Computed values

[DFT (PBEsol)] Si7C4Ge3 in Imm2, -3.6% biaxial strain in the (001) plane, other dimensions held (remark: doubtful): strain-induced change in total energy = 39.05 meV atom⁻¹
[DFT (PBEsol)] MoCo2 intermetallic in Fd-3m: magnetic moment per atom = 0.51 Bohr magnetons per atom
[DFT (PBEsol)] sodium oxide (Na2O) in Pn-3m, at the lattice parameters of Ag2O (remark: without LO-TO splitting): maximum zone-center phonon frequency (no LO-TO splitting) = 592 cm⁻¹
[SevenNet-l3i5+D3(BJ) (machine-learned potential)] trigonal Te in P3121, +1% strain applied along the [1-100] axis: minimum optical phonon frequency ω_min at the Γ point (imaginary modes negative) = 55.89 cm⁻¹
[DFT (PBE)] iridium palladium cobalt germanide (IrPdCo2Ge4) in Pm: avg. NN distance at the Ir site (10 neighbors) = 2.663 Å
[PBE0] lanthanum scandium indium oxide (La2ScInO6) in P21/c: calculated VBM–CBM gap = 5.75 eV
[DFT (PBEsol)] platinum cobalt silicide (Pt3CoSi4) in P21/m, (010) in-plane biaxial strain of +3%: calculated VBM–CBM gap = 0.00 eV
[LAK] In4BP5 in Cm, (001) in-plane biaxial strain of -2%: calculated smallest direct gap = 1.130 eV
[MACE-MPA-0 (machine-learned potential)] Ga3P2As in P3m1: G_H = 41.27 GPa, VRH-averaged elastic modulus E = 105.2 GPa, single-crystal elastic constant C11 = 138.3 GPa, single-crystal elastic constant C12 = 50.36 GPa, single-crystal elastic constant C13 = 43.48 GPa, single-crystal elastic constant C33 = 146.2 GPa
[DFT-LDA] Y5Si3C in P63/mcm: calculated VBM–CBM gap = 0.00 eV
[GLLB-SC] cubic perovskite KPbBr3: calculated smallest direct gap = 2.907 eV
[SevenNet-l3i5 (machine-learned potential)] CdHg4Te5 in Imm2: bulk modulus = 34 GPa
[DFT (PBEsol)] MnCo2NiAl4 in Cmmm, Cmmm order with 43% unlike pairs: volumetric mass density = 6.084 g/cm^3, ⟨d_NN⟩ = 2.460 Å, lattice parameter along the a axis = 5.643 Å, b-axis lattice constant = 11.40 Å, c-axis lattice parameter = 5.760 Å
[DFT (PBE)] gallium indium oxide (GaInO3) in R-3c, at the lattice parameters of ScInO3: calculated smallest direct gap = 0.428 eV; vs measured: unstrained GaInO3 (β-Ga2O3 type, C2/m): band gap = 3.3 eV (approximate)
[DFT (PBEsol)] Cu2SiO4 in I41/amd, +0.75% uniaxial strain along [001]: magnetic moment per atom = 0.26 Bohr magnetons per atom
[revPBE] Ca2CoAg intermetallic in P4/mmm: V/N = 23.6 Å3/atom
[PBE+D3(BJ)] VOF3 in Pnc2: maximum first-shell bond length around fluorine = 1.912 Å
[PBE+U] TlNiAsO4 in C2/c: magnetic moment per atom = 0.00 Bohr magnetons per atom
[HSE03] B2AsN in P-4m2: calculated smallest direct gap = 0.407 eV
[r2SCAN meta-GGA] ordered MnGa0.5Al0.5 in Pmmm, FM: D(E) averaged from about 0.4 eV below to about 0.4 eV above E_F = 0.511 states/eV per atom, spin polarisation of the electronic states near the Fermi level = -32.79 %, largest on-site spin moment = 2.820 μB
[r2SCAN meta-GGA] rock salt SrS (remark: without LO-TO splitting): maximum zone-center phonon frequency (no LO-TO splitting) = 185 cm⁻¹; vs measured: zone-centre TO phonon = 194 cm⁻¹ (NaCl type)
[DFT (PBEsol)] 18R-ZnS: directionally averaged hole effective mass (harmonic mean) = 0.386 m_0; vs measured: ZnS (phase not stated): hole mass = 0.59 m_e
[DFT (PBE)] β-K2CO3 in C2/c, +1% strain applied along the [010] axis: calculated smallest direct gap = 3.769 eV
[Buckingham (force field)] anatase TiO2: ΔE relative to the rutile structure = 101.1 meV atom⁻¹